First-principles data

1. Fe(C4H4N8)(SCN)2·2H2O [#2]: r2SCAN with spin–orbit coupling (remark: The undoped crystal's own electrons and holes change the coefficient by 10 μV/K or more up to 10¹⁹ per cm³ at 600 K and up to 10²⁰ at 900 K, and the second set's often at heavier doping and lower temperature too. Those values hang on the gap, and on giving electrons and holes the same relaxation time. r2SCAN usually makes a gap too narrow; The holes are so heavy that they may hop rather than move in bands, which the calculation assumes) electrical conductivity per relaxation time σ/τ of the undoped material in its most conductive direction at 300 K 1.8e-05 ×10¹⁸ per Ω m s, undoped electrical conductivity normalised by relaxation time τ (second principal axis, 300 K) 1.4e-05 ×10¹⁸ per Ω m s
2. Nb5Ga13 [#65]: HSE06 with spin–orbit coupling intrinsic σ/τ along b at 300 K 85 ×10¹⁸ per Ω m s, intrinsic σ/τ along b at 600 K 85 ×10¹⁸ per Ω m s, intrinsic σ/τ along b at 900 K 85 ×10¹⁸ per Ω m s
3. BaAgBiSe3 [P21/m]: r2SCAN with spin–orbit coupling (remark: The undoped crystal's own electrons and holes change the coefficient by 10 μV/K or more up to 10¹⁸ per cm³ at 600 K and up to 10¹⁹ at 900 K, and the second set's often at heavier doping and lower temperature too. Those values, of which some even have their sign reversed, hang on the gap, and on giving electrons and holes the same relaxation time. r2SCAN usually makes a gap too narrow. HSE06 gives these bands a gap of 1.00 eV) electrical conductivity per relaxation time σ/τ of the undoped material in its most conductive direction at 300 K 4.4e-05 ×10¹⁸ per Ω m s, undoped electrical conductivity normalised by relaxation time τ (second principal axis, 300 K) 1.2e-05 ×10¹⁸ per Ω m s
4. Cu2CdSnTe2S2 [#42]: HSE06 with spin–orbit coupling relaxation-time-normalized electrical conductivity of the undoped crystal parallel to the a axis at 300 K 4.3e-05 ×10¹⁸ per Ω m s, relaxation-time-normalized electrical conductivity of the undoped crystal parallel to the a axis at 600 K 0.023 ×10¹⁸ per Ω m s, relaxation-time-normalized electrical conductivity of the undoped crystal parallel to the a axis at 900 K 0.27 ×10¹⁸ per Ω m s, intrinsic σ/τ along b at 300 K 2.5e-05 ×10¹⁸ per Ω m s, intrinsic σ/τ along b at 600 K 0.013 ×10¹⁸ per Ω m s, intrinsic σ/τ along b at 900 K 0.15 ×10¹⁸ per Ω m s